Calculations on the rhombohedral Ag3 Au1(11-20) surface (R-3m) (film 7.2 angstroms in thickness) with DFT-PBEsol yield a calculated band-gap energy of 0.00 eV. With PBEsol+D3(BJ), we obtain for the tetragonal bismuth oxytelluride(101) surface (I4/mmm) (film 7.6 angstroms in thickness) a calculated band-gap energy of 0.99 eV. With DFT-r2SCAN, we obtain for the trigonal Al6 Cu2 Ru1(10-10) surface (P-3m1) (film 7.1 angstroms in thickness) a calculated band-gap energy of 0.00 eV. Calculations on IrPtCo2Ni4Si8 (Cm) with DFT-PBEsol yield a calculated band-gap energy of 0.00 eV. With DFT (LDA), we obtain for the cubic Cu3 Pt1(111) surface (Pm-3m) (film 4.3 angstroms in thickness) a calculated band-gap energy of 0.00 eV. In the lab, bulk Cu3 Pt1 (ordered L1_2, Pm-3m) shows a band gap of 0 eV (metallic, no gap). Calculations on triclinic Al3 Zn2 (P-1) with DFT-r2SCAN yield a calculated band-gap energy of 0.00 eV. Calculations on the (010) surface of Co4SiGe (P21/m) (3.7 Å film) with DFT (LDA) yield a calculated band-gap energy of 0.00 eV. Calculations on trigonal Hf3 S1 Se5 (P31m) with PBE0@PBE yield a calculated band-gap energy of 2.04 eV. With DFT-HSE06, we obtain for trigonal Cd2 Hg1 S2 Se1 (P3m1) a calculated band-gap energy of 0.85 eV. Calculations on 3R-tungsten diselenide (R3m) with HSE06@PBE yield a calculated band-gap energy of 1.32 eV. Experiment gives WSe2 (P63/mmc) a band gap of 1.2 eV (indirect). With DFT (LDA), we obtain for monoclinic In3 S1 Se2 (Cm) a calculated band-gap energy of 0.36 eV. With HSE06@PBE, we obtain for trigonal mercury telluride (P3221) a calculated band-gap energy of 0.85 eV. When HgTe (F-43m) is measured, the band gap is 0.0 eV (300 K).